Calculated properties

| crystal | symmetry | case | method | remark | result |
|---|---|---|---|---|---|
| amorphous InGaZnO4 quenched at 270 K/ps | - | Zn atom (bonded to 5 O; 2.17 Å from the defect) at an O vacancy (charge +2; the missing O was bonded to 3 In and 1 Zn; nearest metals In at 1.8 Å, Zn at 2.2 Å, In at 2.4 Å, In at 2.6 Å and Zn at 3.3 Å) | HSE06 on r2SCAN geometries | such values missed their lab check; a learned potential made the glass; includes a lasting rearrangement of the glass | quadrupole coupling C_Q of ⁶⁷Zn 19.0 MHz |
| vacuum-separated HfO2 (111) slab containing 5 cation planes and constructed from the non-centrosymmetric orthorhombic structure (space group Pca2_1) | - | [001] polar axis, added O coverage of 1 per 45 Å² on each face, bound as peroxide | r2SCAN on r2SCAN+rVV10 geometries | not checked against measurements | energy of the crystal that it was cut from relative to the bulk monoclinic (P21/c) phase 61.7 meV per cation; vacuum level at the polarization's positive face minus that at its negative face -2.52 eV |
| Rh(C2H5)F5 on Rh(111) | - | - | rev-vdW-DF2 | some starts fell apart, so it may be short-lived | shortest bond from adsorbate F to surface Rh 1.99 Å; Rh-C bond length within the adsorbate 2.04 Å; C-C bond length within the adsorbate 1.51 Å; longest Rh-F bond length within the adsorbate 2.29 Å |
| borophosphosilicate glass with three B and two P to 14 Si (modelled as Si28B6P4O75) | - | reaction Si-O + H2 → Si-H + H-O of one molecule with one Si-O bond, at one 1.61 Å bond picked as typical, with the attacked Si bonded to 4 O, and the leaving O to 2 Si at an angle of 137° to the bond | r2SCAN+rVV10 | barely checked against measurements; the glass is a bond-switching model; probably about 0.2 eV too low, to judge by coupled cluster on molecules | transition-state energy (relative to the free gas and the empty glass) 2.70 eV; activation barrier (from the molecule's lowest state beside the bond) 2.69 eV |
| metathesis reaction WF6 + SiH2Cl2 → WClF5 + SiH2ClF in the gas phase | - | - | transition-state theory with Eckart tunneling on PBE0-D3(BJ)//ωB97X-D3(BJ) | not checked against measurements | log10 of the rate constant in cm³ molecule⁻¹ s⁻¹ (100 °C, high-pressure limit) -32.2; log10 of the rate constant in cm³ molecule⁻¹ s⁻¹ (200 °C, high-pressure limit) -28.5; log10 of the rate constant in cm³ molecule⁻¹ s⁻¹ (300 °C, high-pressure limit) -26.0; log10 of the rate constant in cm³ molecule⁻¹ s⁻¹ (400 °C, high-pressure limit) -24.3 |
| isolated neutral Nb–Nb diatomic system | - | lowest electronic state found, unrestricted calculation | scalar-relativistic r2SCAN | - | expectation value of S² (0.3 Å apart) 0.00; expectation value of S² (0.35 Å apart) 2.01; expectation value of S² (0.4 Å apart) 2.00; expectation value of S² (0.45 Å apart) 0.65; expectation value of S² (0.5 Å apart) 0.61; expectation value of S² (0.6 Å apart) 0.00 |
| gas-phase DI process e⁻ + TaF5(CO) → 2e⁻ + TaF5⁺ + CO | - | - | B2GP-PLYP-D3(BJ)//ωB97X-D3(BJ) | not checked against measurements | thermochemical threshold energy at 0 K 13.82 eV |
| clean (111) surface of Ir | - | reaction HfCl4 → HfCl3* + Cl* (dissociative adsorption), lateral cell area of 1.02 nm² | r2SCAN+rVV10 | the saddle may be that of another motion | Hf-Cl distance at the transition state (a bond that the reaction breaks) 3.55 Å; lower bound on the transition state's imaginary frequency 45 cm-1 |
| gas-phase ion-pair formation e⁻ + Ta(NMe2)2 → Ta(NMe2)⁺ + NMe2⁻ + e⁻ | - | - | PBE0-D3(BJ)//ωB97X-D3(BJ) | not checked against measurements; a ground state's spin is unsure | thermochemical threshold energy at 0 K 9.78 eV |
| c-elemental silicon | - | Sn-C pair (Sn_Si–C_i), charge -1, spin 1/2, about Cs symmetry, nucleus: Si with 4 Si at 2.33 to 2.36 Å, 3.72 Å from the atom with the most spin, mean of 2 alike | HSE06 hybrid DFT | probably depends on the cell's size | net spin on the atom (in its Voronoi cell) 0.028 electrons; net s spin on the atom (in its PAW sphere) 0.002 electrons; net p spin on the atom (in its PAW sphere) 0.006 electrons; net d spin on the atom (in its PAW sphere) 0.001 electrons |
| GaN(10-10) passivated with a single OH on every outermost Ga and a single H on every outermost N | - | etch step *Ga + *OH + HF(g) + HF(g) → *Ga-F + HF(g) + H2O(g) (HF turning OH into H2O, with a second HF as the proton's relay), 0.99 nm² slab model | transition-state theory on rev-vdW-DF2//r2SCAN+rVV10 | not checked against measurements; a higher saddle may lie on the way; the products lie above the transition state; the saddle covers only a later part of the step | log10 of the rate constant of crossing the barrier in s⁻¹ (from the start of the path, 25 °C) 9.3; log10 of the rate constant of crossing the barrier in s⁻¹ (from the start of the path, 250 °C) 10.5; log10 of the rate constant of crossing the barrier in s⁻¹ (from the start of the path, 600 °C) 11.1 |
| RuO4 adsorbed on α-cristobalite SiO2(101) with 2.4 OSiMe3 and 2.4 OH per nm² | - | coverage 0.61 per nm², intact | HSE06-D3//r2SCAN+rVV10 | not checked against measurements; one of several forms of this termination; at best metastable, as a reacted form is lower in r2SCAN+rVV10 | adsorption energy (negative if bound) -0.61 eV |
| GaAs(100)-(2×2), ending in As dimers with one H each | - | etch step *AsH + HF(g) → F (on 2 Ga) + *AsH-H (HF splitting its H-F bond), A = 1.28 nm² per surface cell | HSE06-D3(BJ)//r2SCAN+rVV10 | not checked against measurements | adsorption energy before reaction (negative if bound) -0.28 eV; reaction energy (from the separated reactants to the product) 0.08 eV |
| gaseous tris(ethylcyclopentadienyl)yttrium (Y(EtCp)3) | - | C atom (bonded to 3 H and C; one of 3 alike), isolated molecular species | PBEsol ΔSCF on r2SCAN+rVV10 geometries | its lab check passed, but lacked some of these elements | core-level C 1s binding energy (from the vacuum level, calibrated to one measured line) 290.38 eV; core-level C 1s binding-energy shift (relative to C bonded to 4 H in gaseous CH4) -0.46 eV |
| Pt | Fm-3m | solute Cu on the (111) surface, unreconstructed, with the B step (close-packed, with a triangular microfacet), on the vicinal (332) surface with terraces 12.8 Å wide, one Cu per 8.3 Å of step | r2SCAN+rVV10 on rescaled PBEsol geometries | not checked against measurements | binding energy to the step (from its best terrace site to its best step site, positive if it gathers at steps) 0.17 eV; change in the step energy per length (on moving the Cu from the terrace to the step) -21 meV/Å; log10 of the ratio of its best step site's occupancy to its best terrace site's (dilute Boltzmann estimate at 25 °C) 2.9; log10 of the ratio of its best step site's occupancy to its best terrace site's (dilute Boltzmann estimate at 200 °C) 1.8; log10 of the ratio of its best step site's occupancy to its best terrace site's (dilute Boltzmann estimate at 400 °C) 1.3 |
| reaction SiC* → C* + Si* on Si-terminated tetragonal MoSi2(112) | - | - | harmonic transition-state theory on optB88-vdW//rev-vdW-DF2 | the same calculation in rev-vdW-DF2 missed its lab check on barriers; the surface itself rearranges | log10 of the forward rate constant in s⁻¹ (200 °C) 0.9; log10 of the forward rate constant in s⁻¹ (300 °C) 3.0; log10 of the forward rate constant in s⁻¹ (400 °C) 4.5; log10 of the backward rate constant in s⁻¹ (300 °C, per site at unit coverages) 9.8 |